Computed values

According to r2SCAN+SOC, intermetallic V11Ru (No. 71) (remark: doubtful: it includes the strain energy of another functional's geometry) has a ΔE_f of -0.13 eV per atom. At the DFT-r2SCAN level, Bi-site Si (Si_Bi) in BiCa4ITe2 (No. 139) (1 of 4 replaced) (remark: doubtful) shows a maximum site-projected spin moment of 0.407 μ_B. According to DFT-r2SCAN, the (11-20) WC-type BRu surface (7.1 Å slab) has a work function φ of 4.27 eV. At the SOGGA level, Zn-site Mg (Mg_Zn) (site 3 of 3) in intermetallic YZn12 (No. 12) (1 of 24 replaced) shows a density of electronic states g(E) within roughly 0.4 eV on either side of the Fermi level of 0.230 states/eV per atom. At the HSE03 level, the (100) intermetallic Pd3Ni surface (No. 139) (7.6 Å slab) (remark: doubtful: the cells may be in different spin or electronic states, so their differences needn't come from the stated change) shows a magnetization M of 0.55 μB per atom. According to DFT-PBEsol, a neutral vacancy on the Sn sublattice (V_Sn) (site 4 of 5) in intermetallic Au4AgCu2Sn5 (No. 156) (supercell size: 36 atoms, reference: pure elements) (remark: doubtful) has a defect formation enthalpy ΔH_f of 1.32 eV. At the DFT-r2SCAN level, the (10-10) intermetallic Ru5Rh surface (No. 155) (8.1 Å slab) shows a density of electronic states g(E) within roughly 0.2 eV on either side of the Fermi level of 1.403 states/eV per atom. At the DFT-HSE06 level, the (010) surface plane of zirconium cobalt silicide Zr2CoSi (No. 26) (5.3 Å slab) (remark: doubtful: it includes the strain energy of another functional's geometry) shows a surface energy of 2.26 J/m². According to DFT-r2SCAN, intermetallic Zr5Rh4Cu (No. 123) has a ΔE_f of -0.68 eV per atom. According to TM, a neutral vacancy on the Sb sublattice (V_Sb) (site 2 of 2) in Al5As5In2Sb2 (No. 8) (calculated in a cell of 42 atoms) has a maximum site-projected spin moment of 0.071 μ_B. At the DFT-r2SCAN level, Co-site Ni (Ni_Co) in intermetallic UCoGa5 (No. 123) (1 of 4 replaced) shows a density of electronic states g(E) within roughly 0.4 eV on either side of the Fermi level of 0.838 states/eV per atom. At the N12-SX level, Y5Sc3P8 (R-3m) shows an average volume per atom of 20.8 Å3/atom. According to DFT-r2SCAN, a film, in (10-10) orientation, of rubidium oxide Rb2O (about 14 Å thick, with potassium in place of the outermost rubidium) has an ionization potential (IP) of 1.71 eV. At the rev-vdW-DF2 level, intermetallic Hf2Au3 (No. 129) (remark: doubtful: it includes the strain energy of another functional's geometry) shows a ΔE_f of -0.65 eV per atom. According to OFR2, C-site O (O_C) in C2GeNb4Si (No. 187) (1 of 8 replaced) has a density of electronic states g(E) within roughly 0.4 eV on either side of the Fermi level of 0.399 states/eV per atom. According to DFT (LDA), the (100) surface plane of cobalt gallium germanide CoGaGe (No. 129) (11.8 Å slab) has a theoretical electronic band gap of 0.00 eV.